Computed values

BeMg3S2Se2 [R3m] by PET-MAD-S 1.6+D3(BJ) (machine-learned potential) → E$_{f}$ -1.42 eV/atom
CuGeP$_{2}$ [I$\bar{4}$2d] by SevenNet-l3i5 (machine-learned potential) → bulk elastic modulus 92 GPa